With r2SCAN+rVV10, from the Fermi surface, we obtain for Hg$_4$TaCl$_6$ in Cmcm a mean intraband plasma frequency of 3.93 eV.
Calculations on ScHfReC$_3$ in P$\bar{6}$m2 with r2SCAN, from the Fermi surface yield a mean intraband plasma frequency of 2.21 eV.
Calculations on La₂URu₃ in P6₃/mmc with PBEsol, from the Fermi surface yield a mean intraband plasma frequency of 1.89 eV.
With PBE, from the Fermi surface, we obtain for Ir2BeGa in Fm-3m a mean intraband plasma frequency of 7.33 eV.
With PBEsol, from the Fermi surface, we obtain for Rh3PbBiS2 in R-3m a mean intraband plasma frequency of 2.61 eV.
With r2SCAN+rVV10, from the Fermi surface, we obtain for Y$_2$Zn$_6$Ge$_3$ in P$\bar{6}$2m a mean intraband plasma frequency of 2.24 eV.
With r2SCAN, from the Fermi surface, we obtain for δ-TiN a mean intraband plasma frequency of 7.86 eV. As measured, it has a plasma energy of 7 eV.
With r2SCAN+rVV10, from the Fermi surface, we obtain for NaAl5Ge in P4/nmm a mean intraband plasma frequency of 6.37 eV.
Calculations on Lu$_3$Ni$_4$Ir$_2$B$_3$ in C2 with PBE, from the Fermi surface yield a mean intraband plasma frequency of 2.04 eV.
With r2SCAN, from the Fermi surface, we obtain for K3Au2(CN)2 in C2/m a mean intraband plasma frequency of 2.63 eV.
With r2SCAN, from the Fermi surface, we obtain for LiZr$_3$Fe$_8$ in P$\bar{4}$m2 a mean intraband plasma frequency of 2.82 eV.
Calculations on La6Ge2I3Br4 in C2/m with r2SCAN+rVV10, from the Fermi surface yield a mean intraband plasma frequency of 1.70 eV.
Calculations on LiZn$_2$ in P6$_3$/mmc with r2SCAN+rVV10, from the Fermi surface yield a mean intraband plasma frequency of 8.23 eV.